Simulation summary

| crystal | symmetry | theory | POP share of the total electron scattering rate at 300 K (pure crystal) [%] | n-type power factor anisotropy at 300 K (AMSET, best-axis peak over worst-axis value at the same doping) | maximum n-type power factor along the best axis at 300 K (AMSET) [μW/(cm K²)] | n-type electrical conductivity from AMSET at a carrier density of 10¹⁹ cm⁻³ and T = 300 K [S/cm] | electron mobility at n = 10¹⁹ cm⁻³ and 300 K (AMSET) [cm²/Vs] |
|---|---|---|---|---|---|---|---|
| Cu6HfTaTe7I | Cm, #8 | AMSET without the carriers' screening of phonons (r²SCAN's bands fitted to HSE06's, with spin-orbit coupling) | 78 | 2.9 | 27.0 | 50 | 31 |
| cubic perovskite barium tin oxide | - | AMSET (r²SCAN's bands fitted to HSE06's, with spin-orbit coupling) | 97 | 1.0 | 2.9 | 318 | 198 |